r2SCAN on r2SCAN+rVV10 geometries gives a surface Si atom (bonded to 3 Si, and to C of the adsorbate; 0.3 Å below the adsorbate-free surface's top heavy atom; one of 2 alike) beside intact adsorbed C2H4 on clean Si(100)-p(2×2) surface with asymmetric dimers (adsorbate coverage of 0.85 per nm²) an atoms-in-molecules (AIM) charge on Si in the ground state of 0.65 e, a final-state Bader charge of Si, including the core-hole charge of -0.80 e and a highest minus lowest initial-state Si 2p3/2 core-level shift (CLS) among like atoms of 0.27 eV.
r2SCAN on r2SCAN+rVV10 geometries predicts that a surface Si atom (bonded to 3 O, and to O of the adsorbate; 1.5 Å below the adsorbate-free surface's top heavy atom) beside reacted HCOOH (split into CHO2 (on Si) and H (on O)) on SiO₂ (amorphous, dried, strained and exposed Si, free OH: 1.4/nm²) (adsorbate coverage of 0.69 per nm²) (remark: one small patch, and a learned potential made the glass; the surface is metastable, as it has a lower form; other products may be lower) has an atoms-in-molecules (AIM) charge on Si in the ground state of 3.23 e and a final-state Bader charge of Si, including the core-hole charge of 3.48 e.
r2SCAN on r2SCAN+rVV10 geometries predicts that a surface Si atom (bonded to H, 4 Ni and Si; 0.2 Å above the adsorbate-free surface's top heavy atom) beside reacted MeSH (split into CH3S (on Si) and H (on Si)) on bare Pnma-NiSi(010) (shortest cell edge along b) (adsorbate coverage of 0.89 per nm²) (remark: the thin slab distorts; the surface is metastable, as it has a lower form; other products may be lower) has an atoms-in-molecules (AIM) charge on Si in the ground state of 0.96 e and a final-state Bader charge of Si, including the core-hole charge of 0.03 e.
DFT-r2SCAN gives an As substitutional on Si next to an O substitutional on C (As_Si–O_C) in 4H-SiC (4H polytype, +1 charge state, C site with 4 Si neighbors at 1.88–1.90 Å and Si site with 4 C neighbors at 1.88–1.89 Å) an atoms-in-molecules (AIM) charge of one silicon atom 2.2 Å from the defect's center of 2.79 e, a Si Bader charge averaged over 2 atoms located 2.3 Å from the center of the defect of 2.79 e, a C Bader charge averaged over 3 atoms located 2.7 Å from the center of the defect of -2.31 e, an atoms-in-molecules (AIM) charge of one carbon atom 2.9 Å from the defect's center of -2.69 e, a C Bader charge averaged over 2 atoms located 3.1 Å from the center of the defect of -2.71 e and a Si Bader charge averaged over 2 atoms located 3.3 Å from the center of the defect of 2.73 e.
r2SCAN on r2SCAN+rVV10 geometries predicts that a surface Si atom (bonded to 3 N, and to S of the adsorbate; 0.3 Å below the adsorbate-free surface's top heavy atom) beside intact adsorbed EtSH on bare β-Si₃N₄ (0001) surface (adsorbate coverage of 0.67 per nm²) (remark: the surface is metastable, as it has a lower form; at best metastable, as a reacted form is lower) has an atoms-in-molecules (AIM) charge on Si in the ground state of 2.96 e and a final-state Bader charge of Si, including the core-hole charge of 2.63 e.
r2SCAN on r2SCAN+rVV10 geometries predicts that a surface Si atom (bonded to 3 Co and 2 Si, and to N of the adsorbate; level with the adsorbate-free surface's top heavy atom) beside reacted trisilylamine (split into H7NSi3 (on Co and Si), H (on Co) and H (on Co and Si)) on bare CoSi2(111), ending in a Si-Co-Si trilayer (coverage 0.91 per nm²) (remark: other products may be lower) has an atoms-in-molecules (AIM) charge on Si in the ground state of 1.09 e and a final-state Bader charge of Si, including the core-hole charge of 0.13 e.
r2SCAN on r2SCAN+rVV10 geometries predicts that a Si atom (bonded to N and 3 C; one of 2 alike) of intact adsorbed SiMe3(NHSiMe3) on hydroxylated monoclinic HfO₂(1̄11) surface (2.3 terminal OH/nm², 2.3 bridging OH/nm²) (adsorbate coverage of 0.76 per nm²) has an atoms-in-molecules (AIM) charge on Si in the ground state of 2.84 e, a final-state Bader charge of Si, including the core-hole charge of 2.06 e, a change in adsorbate Bader electron population from the ground state to the core-hole state (overestimates electron transfer) of 0.12 and a highest minus lowest initial-state Si 2p3/2 core-level shift (CLS) among like atoms of 0.11 eV.